Simulation summary

Task: estimate the DFT-PBE result for ZnMgO$_2$ (P3m1) (-1.5% strain along [1$\bar{1}$00], no Poisson relaxation).
Answer: mean distance to the nearest neighbour 1.984 Å, shortest distance from Zn to its first shell of neighbours 1.999 Å and longest distance from Zn to its first shell of neighbours 2.001 Å

Task: estimate the DFT-PBE result for an isolated sheet of tin(IV) sulfide (SnS$_2$) (uniaxially strained by -1.6% along a shortest lattice vector).
Answer: mean distance to the nearest neighbour 2.583 Å, height between the outermost atoms 2.974 Å, shortest distance from S to its first shell of neighbours 2.583 Å, longest distance from S to its first shell of neighbours 2.608 Å and transverse strain in the plane 0.391 %

Task: estimate the rev-vdW-DF2 result for hexagonal boron nitride (under biaxial strain of +2% in the (0001) plane, other dimensions fixed).
Answer: mean distance to the nearest neighbour 1.478 Å, shortest distance from N to its first shell of neighbours 1.478 Å and longest distance from N to its first shell of neighbours 1.478 Å

Task: estimate the DFT-PBEsol result for GaInAsSb (P3m1) (+1.5% [0001]/[1$\bar{1}$00] shear strain).
Answer: mean distance to the nearest neighbour 2.551 Å, shortest distance from Sb to its first shell of neighbours 2.638 Å and longest distance from Sb to its first shell of neighbours 2.826 Å

Task: estimate the DFT-r2SCAN result for LuNi2Si2 (I4/mmm) (on the lattice of LuPt2Si2).
Answer: mean distance to the nearest neighbour 2.537 Å and mean distance from the Ni site to its 4 nearest neighbours 2.372 Å

Task: estimate the DFT-PBE result for Al1 Ga1 In2 Sb4 (R3m) (uniaxial strain ∥ [11-20]: -1.5%, transverse dimensions constant).
Answer: mean distance to the nearest neighbour 2.728 Å, shortest distance from Sb to its first shell of neighbours 2.685 Å and longest distance from Sb to its first shell of neighbours 2.862 Å

Task: estimate the DFT-PBEsol result for Hf$_4$Cd$_3$SnO$_{12}$ (Im$\bar{3}$) (lattice parameters set to SnZn$_3$Hf$_4$O$_{12}$ values).
Answer: mean distance to the nearest neighbour 2.086 Å and mean distance from the Cd site to its 4 nearest neighbours 2.181 Å

Q: What does DFT-PBE give for potarite (HgPd) (P4/mmm) (under biaxial strain of +4.5% in the (001) plane, other dimensions fixed)?
A: The mean distance to the nearest neighbour is 2.971 Å, the shortest distance from Pd to its first shell of neighbours is 2.971 Å and the longest distance from Pd to its first shell of neighbours is 3.223 Å.

Task: estimate the DFT-PBEsol result for Zn$_2$Pb$_2$Se$_3$Te (Pm) (lattice parameters set to Cd$_2$Zn$_2$Se$_3$Te values).
Answer: mean distance to the nearest neighbour 2.548 Å and mean distance from the Pb site to its 4 nearest neighbours 2.959 Å

Q: What does DFT-PBEsol give for BST50 (BaSrTi$_2$O$_6$) (P4/mmm) (lattice parameters set to BaCaTi$_2$O$_6$ values)?
A: The mean distance to the nearest neighbour is 2.107 Å and the mean distance from the Sr site to its 12 nearest neighbours is 2.737 Å.

Q: What does DFT-r2SCAN give for Pb$_2$ScSbO$_6$ (P4/mmm) (under biaxial strain of +3.6% in the (100) plane, other dimensions fixed)?
A: The mean distance to the nearest neighbour is 2.191 Å, the shortest distance from Sc to its first shell of neighbours is 2.110 Å and the longest distance from Sc to its first shell of neighbours is 2.156 Å.

Q: What does DFT-PBE give for Ta$_2$AsP (Imm2) (+4.5% [010]/[100] shear strain)?
A: The mean distance to the nearest neighbour is 2.531 Å, the shortest distance from P to its first shell of neighbours is 2.517 Å and the longest distance from P to its first shell of neighbours is 2.618 Å.

Task: estimate the DFT-PBEsol result for NbTaN$_2$ (P3m1) (+2% strain along [11$\bar{2}$0], no Poisson relaxation).
Answer: mean distance to the nearest neighbour 2.196 Å, shortest distance from Ta to its first shell of neighbours 2.192 Å and longest distance from Ta to its first shell of neighbours 2.219 Å

Task: estimate the DFT-PBE result for NiZr$_2$P (P2$_1$/m) (under biaxial strain of +2.4% in the (001) plane, other dimensions fixed).
Answer: mean distance to the nearest neighbour 2.540 Å, shortest distance from Zr to its first shell of neighbours 2.701 Å and longest distance from Zr to its first shell of neighbours 2.888 Å

Task: estimate the DFT-PBEsol result for a sheet of VSnSe4.
Answer: mean distance to the nearest neighbour 2.522 Å, height between the outermost atoms 3.120 Å, lattice constant a 3.476 Å, lattice constant b 6.578 Å and mean distance from the V site to its 6 nearest neighbours 2.494 Å

Task: estimate the PBE+D3(BJ) result for WMoS3Se (P3m1) (+6.75% shear strain between [1-100] and [11-20]).
Answer: mean distance to the nearest neighbour 2.401 Å, shortest distance from Se to its first shell of neighbours 2.495 Å and longest distance from Se to its first shell of neighbours 2.543 Å

Q: What does DFT-r2SCAN give for MoWTiTa (Pmmn) (+3% strain along [100], no Poisson relaxation)?
A: The mean distance to the nearest neighbour is 2.742 Å, the shortest distance from Ta to its first shell of neighbours is 2.766 Å and the longest distance from Ta to its first shell of neighbours is 2.829 Å.

Task: estimate the DFT-r2SCAN result for Ta$_3$W$_2$ (Fmmm) (-3% strain along [100], no Poisson relaxation).
Answer: mean distance to the nearest neighbour 2.723 Å, shortest distance from W to its first shell of neighbours 2.664 Å and longest distance from W to its first shell of neighbours 3.234 Å

Task: estimate the DFT-PBEsol result for MoWN$_2$ (P$\bar{6}$m2) (+2.4% [1$\bar{1}$00]/[0001] shear strain).
Answer: mean distance to the nearest neighbour 2.140 Å, shortest distance from N to its first shell of neighbours 2.132 Å and longest distance from N to its first shell of neighbours 2.208 Å

Task: estimate the DFT-PBEsol result for IrRuGeSi (P4mm) (under biaxial strain of +1% in the (001) plane, other dimensions fixed).
Answer: mean distance to the nearest neighbour 2.552 Å, shortest distance from Ru to its first shell of neighbours 2.502 Å and longest distance from Ru to its first shell of neighbours 2.928 Å

Task: estimate the DFT-PBEsol result for Al$_2$AgCo (P4mm) (lattice parameters set to CoCuAl$_2$ values).
Answer: mean distance to the nearest neighbour 2.422 Å and mean distance from the Ag site to its 14 nearest neighbours 2.751 Å

Task: estimate the DFT-PBE result for Ge$_7$Si$_3$ (R3m) (under biaxial strain of +1% in the (11$\bar{2}$0) plane, other dimensions fixed).
Answer: mean distance to the nearest neighbour 2.445 Å, shortest distance from Ge to its first shell of neighbours 2.446 Å and longest distance from Ge to its first shell of neighbours 2.515 Å

Task: estimate the DFT-PBEsol result for nickel (Ni).
Answer: mean distance to the nearest neighbour 2.451 Å, lattice constant a 3.467 Å and mean distance from the Ni site to its 12 nearest neighbours 2.451 Å
Measurements on Ni (Fm-3m) find a = 3.52 Å (cubic, 300 K).

Q: What does DFT-PBEsol give for gold (Au) (+1.6% strain along [001], no Poisson relaxation)?
A: The mean distance to the nearest neighbour is 2.886 Å, the shortest distance from Au to its first shell of neighbours is 2.886 Å and the longest distance from Au to its first shell of neighbours is 2.909 Å.